a-HfO2 (F coverage: 6.7 nm⁻²), reaction HfCl4 → HfCl3* + Cl* at a full inhibitor layer of aniline (bound by aniline → aniline*; 3.3 per nm²), 1.19 nm² periodic slab, gas held at 10 Pa by transition-state theory on ωB97M-V//r2SCAN+rVV10 (remark: not checked against measurements; a surface atom is drawn up, over an unknown barrier; from a constrained structure, not a true saddle; one patch of a glass that a learned potential made; the product can fall back, so it assumes a further step that takes 1 s; the slab has a lower form; the true top may be higher; with estimated vibrations) -> log10 of the net turnover frequency in s⁻¹ at 150 °C, neglecting competing reactions -5.0, log10 of the net turnover frequency in s⁻¹ at 250 °C, neglecting competing reactions -6.7, log10 of the net turnover frequency in s⁻¹ at 350 °C, neglecting competing reactions -7.8
bare TiN(100) surface, reaction Mo(CO)6 → MoC6O6* (in which its C bonds to the surface's N), 1.16 nm² periodic slab, gas held at 10 Pa by transition-state theory on rev-vdW-DF2//r2SCAN+rVV10 (remark: this method missed its lab check on sticking probabilities; the product can fall back, so it assumes a further step that takes 1 s; with estimated vibrations) -> log10 of the net turnover frequency in s⁻¹ at 150 °C, neglecting competing reactions -4.2, log10 of the net turnover frequency in s⁻¹ at 250 °C, neglecting competing reactions -6.5, log10 of the net turnover frequency in s⁻¹ at 350 °C, neglecting competing reactions -7.9, log10 of the net turnover frequency in s⁻¹ at 450 °C, neglecting competing reactions -9.0
methylated amorphous SiO2 (a model of SiOCH), with 2.8 Si-CH3 and 1.4 OH per nm², carrying the product of O-H* + MoCp2H2 → O-MoH2(C5H5)* + CpH, reaction MoH2(C5H5)* + H2 → MoH3* + CpH, 1.45 nm² periodic slab, gas held at 10 Pa by transition-state theory on r2SCAN+rVV10 (remark: not checked against measurements; a higher saddle may lie on the way; an unconfirmed saddle; one patch of a glass that a learned potential made; the slab may have a lower form) -> log10 of the net turnover frequency in s⁻¹ at 150 °C, neglecting competing reactions -26.5, log10 of the net turnover frequency in s⁻¹ at 250 °C, neglecting competing reactions -19.8, log10 of the net turnover frequency in s⁻¹ at 350 °C, neglecting competing reactions -15.3, log10 of the net turnover frequency in s⁻¹ at 450 °C, neglecting competing reactions -12.1
a-Al2O3 with an OH site density of 7.2 sites/nm², reaction MoCl5 → MoCl4* + Cl* at a full inhibitor layer of 1,2-ethanedithiol (bound by ethanedithiol + OH* → C2H5S2* + H2O; 2.7 per nm²), 1.11 nm² periodic slab, gas held at 10 Pa by transition-state theory on HSE06-D3(BJ)//r2SCAN+rVV10 (remark: not checked against measurements; from a constrained structure, not a true saddle; its electronic state is in doubt; one patch of a glass that a learned potential made; the product can fall back, so it assumes a further step that takes 1 s; the slab has a lower form; with estimated vibrations) -> log10 of the net turnover frequency in s⁻¹ at 250 °C, neglecting competing reactions -10.3, log10 of the net turnover frequency in s⁻¹ at 400 °C, neglecting competing reactions -11.0, log10 of the net turnover frequency in s⁻¹ at 550 °C, neglecting competing reactions -11.5